Calculated properties

| Formula | System | Theory | Remark | Result |
|---|---|---|---|---|
| surface reaction NiCl2(ads) → NiCl(ads) + Cl(ads) on Ni/Si-terminated NiSi(111) with 2.6 Si adatoms per nm² | lateral cell area: 1.16 nm² | harmonic transition-state theory on RPBE//rev-vdW-DF2 | it may split as it lands | log10 of the forward rate constant in s⁻¹ (200 °C) 9.9; log10 of the forward rate constant in s⁻¹ (300 °C) 10.4; log10 of the forward rate constant in s⁻¹ (400 °C) 10.7 |
| surface step RhCl(CO)2(ads) → RhCl(CO)(ads) + CO(ads) on Al/Rh-terminated RhAl(110) with a preadsorbed CH3 coverage of 5.9 nm⁻² | lateral cell area: 1.01 nm² | harmonic transition-state theory on optB88-vdW//rev-vdW-DF2 | the same calculation in rev-vdW-DF2 missed its lab check on clean surfaces' barriers; it may split as it lands; may be too fast, as any rise to the separated fragments isn't counted | log10 of the forward rate constant in s⁻¹ (200 °C) 8.6; log10 of the forward rate constant in s⁻¹ (300 °C) 9.3; log10 of the forward rate constant in s⁻¹ (400 °C) 9.8 |
| dissociation of adsorbed cyclo[CH2CH2CH2CH2CH2CH2CH2CH2] into cyclo[CH2CH2CH2CH2CH2CH2CH2CH]* and H* on Ir(100) | - | harmonic transition-state theory on r2SCAN+rVV10//rev-vdW-DF2 | the same calculation in rev-vdW-DF2 missed its lab check on barriers | log10 of the forward rate constant in s⁻¹ (200 °C) 9.3; log10 of the forward rate constant in s⁻¹ (300 °C) 9.9; log10 of the forward rate constant in s⁻¹ (400 °C) 10.3; log10 of the backward rate constant in s⁻¹ (300 °C, per site at unit coverages) 5.6; log10 of the reaction probability per collision from the gas (300 °C) 0.0 |
| NH2(ads) → NH(ads) + H(ads) on Ti5Si3(0001) with mixed Si/Ti termination | - | harmonic transition-state theory on rev-vdW-DF2 | this method missed its lab check on barriers; the program warned about an electronic state | log10 of the forward rate constant in s⁻¹ (200 °C) 9.9; log10 of the forward rate constant in s⁻¹ (300 °C) 10.4; log10 of the forward rate constant in s⁻¹ (400 °C) 10.8; log10 of the backward rate constant in s⁻¹ (300 °C, per site at unit coverages) -6.2 |
| reaction RhCp(CO)2* + O* → RhCp(CO)* + CO2* on Rh(100) | - | harmonic transition-state theory on optB88-vdW//rev-vdW-DF2 | the same calculation in rev-vdW-DF2 missed its lab check on barriers; an adsorbate's ring lies on the surface, and has nearly left its metal; only an estimate, as no saddle converged | log10 of the forward rate constant in s⁻¹ (200 °C, per site at unit coverages) -0.7; log10 of the forward rate constant in s⁻¹ (300 °C, per site at unit coverages) 1.5; log10 of the forward rate constant in s⁻¹ (400 °C, per site at unit coverages) 3.1 |
| the reaction Zr(cyclo[C(CH3)CHCCHCH])* → Zr* + cyclo[C(CH3)CHCCHCH]* on Al-terminated D023-ZrAl3(110) | - | harmonic transition-state theory on rev-vdW-DF2 | this method missed its lab check on barriers | log10 of the forward rate constant in s⁻¹ (200 °C) -11.3; log10 of the forward rate constant in s⁻¹ (300 °C) -7.0; log10 of the forward rate constant in s⁻¹ (400 °C) -4.0; log10 of the backward rate constant in s⁻¹ (300 °C, per site at unit coverages) 6.6 |
| reaction HCl* + O* → OH* + Cl* on Mo/N-terminated β-Mo2N(001) | - | harmonic transition-state theory on RPBE//rev-vdW-DF2 | no saddle, as the path falls straight to the products | log10 of the forward rate constant in s⁻¹ (200 °C, per site at unit coverages) 13.0; log10 of the forward rate constant in s⁻¹ (300 °C, per site at unit coverages) 13.1; log10 of the forward rate constant in s⁻¹ (400 °C, per site at unit coverages) 13.0 |
| reaction Ru(tmm)(CO)3* → Ru(CH2C(CH)CH2)(CO)3* + H* on Al-terminated RuAl(100) precovered with 16.1 H per nm² | 1.61 nm² cell, tmm: trimethylenemethane | harmonic transition-state theory on RPBE//rev-vdW-DF2 | may be too fast, as any rise to the separated fragments isn't counted | log10 of the forward rate constant in s⁻¹ (200 °C) 1.9; log10 of the forward rate constant in s⁻¹ (300 °C) 3.9; log10 of the forward rate constant in s⁻¹ (400 °C) 5.3 |
| reaction Hf(N(CH3)2)* → Hf(CH3NCH2)* + H* on Si-terminated HfSi(210) (axes b < c < a) | - | harmonic transition-state theory on rev-vdW-DF2 | this method missed its lab check on barriers; the barrier may be too low, as DFT didn't follow the whole path | log10 of the forward rate constant in s⁻¹ (200 °C) 6.1; log10 of the forward rate constant in s⁻¹ (300 °C) 7.5; log10 of the forward rate constant in s⁻¹ (400 °C) 8.5; log10 of the backward rate constant in s⁻¹ (300 °C, per site at unit coverages) 7.7 |
| reaction Co(tmeda)Cl2* → Co(CH3N(CH2)CH2CH2N(CH3)CH3)Cl2* + H* on Si-terminated CoSi2(111) precovered with 6.1 I per nm² | 1.49 nm² cell, tmeda: tetramethylethylenediamine | harmonic transition-state theory on rev-vdW-DF2 | this method missed its lab check on clean surfaces' barriers; an adsorbed state may be short-lived; the layer rearranges into a higher form than its reference, and a lower one may exist; the search may have missed a lower arrangement of the layer; the barrier may be too low, as DFT didn't follow the whole path; may be too fast, as any rise to the separated fragments isn't counted | log10 of the forward rate constant in s⁻¹ (200 °C) 5.1; log10 of the forward rate constant in s⁻¹ (300 °C) 6.5; log10 of the forward rate constant in s⁻¹ (400 °C) 7.5 |
| surface decomposition of MoO2(acac)2* to MoO(acac)2* + O* on Mo(110) bearing 14.3 Zn adatoms per nm² | 1.75 nm² cell, acac: acetylacetonate | harmonic transition-state theory on r2SCAN+rVV10//rev-vdW-DF2 | the same calculation in rev-vdW-DF2 missed its lab check on clean surfaces' barriers; may be too fast, as any rise to the separated fragments isn't counted | log10 of the forward rate constant in s⁻¹ (200 °C) -2.1; log10 of the forward rate constant in s⁻¹ (300 °C) 0.4; log10 of the forward rate constant in s⁻¹ (400 °C) 2.2; log10 of the reaction probability per collision from the gas (300 °C) 0.0 |
| reaction Ru(Me-amd)2(CO)2* → Ru(CH3NC(CH3)NCH2)(Me-amd)(CO)2* + H* on Ru(10-15) precovered with 11.8 H per nm² | 1.69 nm² cell, Me-amd: N,N'-dimethylacetamidinate | harmonic transition-state theory on r2SCAN+rVV10//rev-vdW-DF2 | the same calculation in rev-vdW-DF2 missed its lab check on clean surfaces' barriers; an adsorbed state may be short-lived; may be too fast, as any rise to the separated fragments isn't counted | log10 of the forward rate constant in s⁻¹ (200 °C) 4.1; log10 of the forward rate constant in s⁻¹ (300 °C) 5.8; log10 of the forward rate constant in s⁻¹ (400 °C) 7.0 |
| the reaction Al(iPr-amd)(CH3)* → Al(iPr-amd)* + CH3* on Al/Cu-terminated θ-CuAl2(101) | iPr-amd: N,N'-diisopropylacetamidinate | harmonic transition-state theory on RPBE//rev-vdW-DF2 | - | log10 of the forward rate constant in s⁻¹ (200 °C) 11.6; log10 of the forward rate constant in s⁻¹ (300 °C) 12.0; log10 of the forward rate constant in s⁻¹ (400 °C) 12.2; log10 of the backward rate constant in s⁻¹ (300 °C, per site at unit coverages) 9.3 |
| reaction Hf(MeCp)(NH3)* → Hf(NH3)* + (MeCp)* on Hf/N-terminated HfN(100) | - | harmonic transition-state theory on optB88-vdW//rev-vdW-DF2 | the same calculation in rev-vdW-DF2 missed its lab check on barriers; the saddle has no imaginary mode on a rigid slab; DFT didn't follow the whole path | log10 of the forward rate constant in s⁻¹ (200 °C) 1.0; log10 of the forward rate constant in s⁻¹ (300 °C) 3.1; log10 of the forward rate constant in s⁻¹ (400 °C) 4.6; log10 of the backward rate constant in s⁻¹ (300 °C, per site at unit coverages) 8.4 |
| H elimination from adsorbed COH to adsorbed CO on Si-terminated ZrSi2(021) (lattice axes c < a < b) | - | harmonic transition-state theory on RPBE//rev-vdW-DF2 | - | log10 of the forward rate constant in s⁻¹ (200 °C) 6.7; log10 of the forward rate constant in s⁻¹ (300 °C) 7.7; log10 of the forward rate constant in s⁻¹ (400 °C) 8.4; log10 of the backward rate constant in s⁻¹ (300 °C, per site at unit coverages) -1.2 |
| reaction Al(N(CH3)2)2(iPr-amd)* → Al(N(CH3)2)2* + iPr-amd* on Al-terminated Ni2Al3(10-11) | iPr-amd: N,N'-diisopropylacetamidinate | harmonic transition-state theory on r2SCAN+rVV10//rev-vdW-DF2 | the same calculation in rev-vdW-DF2 missed its lab check on barriers | log10 of the forward rate constant in s⁻¹ (200 °C) -2.7; log10 of the forward rate constant in s⁻¹ (300 °C) 0.0; log10 of the forward rate constant in s⁻¹ (400 °C) 1.9; log10 of the backward rate constant in s⁻¹ (300 °C, per site at unit coverages) -7.5; log10 of the reaction probability per collision from the gas (300 °C) -0.1 |